## Rb2BaO2 (C2/m), substitutional fluorine on the oxygen site (F_O), on 1 of 14 sublattice sites
r²SCAN results
remark: doubtful
M_tot per cell: 0.000 Bohr magnetons
largest single-site spin moment (m_max): 0.002 Bohr magnetons

## In4GaAlP6 (P3m1), neutral missing phosphorus atom (V_P) (site 4 of 6), 48-site supercell
DD-RSH-CAM results
remark: doubtful
M_tot per cell: 0.000 Bohr magnetons
largest single-site spin moment (m_max): 0.000 Bohr magnetons

## PdCuP2O7 (C2), neutral missing oxygen atom (V_O) (site 1 of 4), 33-site supercell
HSE results
remark: not the ground state
M_tot per cell: 3 Bohr magnetons
largest single-site spin moment (m_max): 0.812 Bohr magnetons

## Cs3PoSe (P-6), neutral missing polonium atom (V_Po) (site 2 of 2), 30-site supercell
r²SCAN results
remark: doubtful: the moment doesn't fit the electron count, so bands are partly filled on this k-mesh
M_tot per cell: 1 Bohr magnetons
largest single-site spin moment (m_max): 0.016 Bohr magnetons